{"compound": "orthorhombic K3TaO4", "space_group": "Pnma", "system": "point defect H_i", "method": "r2SCAN, against HSE06's band edges", "defect's donor level, below the conduction-band bottom [eV]": 1.84, "defect's acceptor level, above the valence-band top [eV]": 3.90, "defect's deepest level, from the nearer band edge [eV]": 1.84, "formation energy of interstitial H⁺ at the valence-band top, from H2 gas [eV]": -2.00}
{"compound": "trigonal MgZn2Al6O12", "space_group": "P-3m1", "method": "r²SCAN", "net moment [μB/atom]": 0.0}
{"compound": "orthorhombic HgZn2O3", "space_group": "Fdd2", "method": "the study of doping limits (r2SCAN, against HSE06's band edges)", "n-type doping limit below the conduction-band bottom [eV]": -1.32, "p-type doping limit above the valence-band top [eV]": 0.61, "lower doping limit [eV]": -1.32}
{"compound": "Mn3Al3Ge", "space_group": "P4/nmm", "method": "r²SCAN", "shear modulus [GPa]": 74, "Young's modulus [GPa]": 175}